{"compound": "(100) ordered AlP0.5As0.5 surface", "space_group": "Pca21", "system": "10.2 Å thin film", "method": "HSE06 hybrid DFT", "computed direct band gap [eV]": 2.179}
{"compound": "silver tricyanomethanide", "space_group": "Ima2", "system": "copper incorporated on the silver sublattice, sublattice concentration 1/4", "method": "r2SCAN+D3(BJ)", "length of lattice vector a [Å]": 7.762, "lattice parameter b [Å]": 9.812, "unit cell dimension c [Å]": 6.135, "⟨d⟩ from the doped site to its 3 NNs [Å]": 1.877, "ΔV/V (per-atom volumes) [%]": -2.662}